DFT results

Ta₂MoNi [P4/mmm]
functional: vdW-DF3-opt1
N(E) within ~0.2 eV of EF: 0.913 states/eV per atom
average Fermi velocity: 3.357 10⁵ m/s

CuPd₅As [P4/mmm]
functional: LDA+SOC
N(E) within ~0.2 eV of EF: 0.583 states/eV per atom

YLuHgO₂ [I4mm], fixed YLuAgO₂ cell
functional: r2SCAN meta-GGA
N(E) within ~0.2 eV of EF: 0.209 states/eV per atom

NiAl [Pmmn]
functional: SCAN+rVV10
N(E) within ~0.2 eV of EF: 0.536 states/eV per atom
average Fermi velocity: 4.785 10⁵ m/s

Zr₃S₅Te [P3m1], at p = 6 GPa
functional: HSE06+D3(BJ)
N(E) within ~0.2 eV of EF: 0.167 states/eV per atom

ZrSeTe [C2/m], -1.6% uniaxial strain parallel to [100]
functional: DFT-LDA
N(E) within ~0.2 eV of EF: 0.161 states/eV per atom

Ba₂Mg₃Ge [R-3m]
functional: AM05
N(E) within ~0.2 eV of EF: 0.712 states/eV per atom

HfSnSe₂Te₂ [C2/m], (100)-plane biaxial strain: +1%
functional: mBEEF
N(E) within ~0.2 eV of EF: 0.407 states/eV per atom

TiGeSi [P4/mmm]
functional: HISS+SOC
N(E) within ~0.2 eV of EF: 0.459 states/eV per atom

WRuAl2 [Ama2], on the lattice of WRuIr2
functional: mTASK
remark: doubtful
N(E) within ~0.2 eV of EF: 0.495 states/eV per atom

Sc₂MoAl₂Ga [C2/m], shear strain of +3.6% between the [010] and [100] directions
functional: GGA-PBEsol
N(E) within ~0.2 eV of EF: 0.772 states/eV per atom
ΔE vs. the undeformed cell: 5.924 meV/atom
stress in shear: 3.019 GPa

Hf₄CN₃ [Cmmm], fixed Ti₄CN₃ cell
functional: vdW-DF3-opt1
N(E) within ~0.2 eV of EF: 0.212 states/eV per atom

TiRe₂Mo [Fm-3m]
functional: WC
N(E) within ~0.2 eV of EF: 0.391 states/eV per atom
average Fermi velocity: 4.149 10⁵ m/s

TiNbGaAl [Pmmm], (100)-plane biaxial strain: -2%
functional: optB86b-vdW
N(E) within ~0.2 eV of EF: 0.571 states/eV per atom
average Fermi velocity: 4.713 10⁵ m/s
ΔE vs. the undeformed cell: 4.359 meV/atom
mean in-plane stress (negative in compression): -2.401 GPa

TiNbMoZn [P4mm]
functional: WC
N(E) within ~0.2 eV of EF: 0.865 states/eV per atom
average Fermi velocity: 2.815 10⁵ m/s

B2 CoAl [Pm-3m], +1.5% shear strain between [001] and [110]
functional: AM05
N(E) within ~0.2 eV of EF: 0.490 states/eV per atom
average Fermi velocity: 3.113 10⁵ m/s
ΔE vs. the undeformed cell: 1.238 meV/atom
stress in shear: 2.348 GPa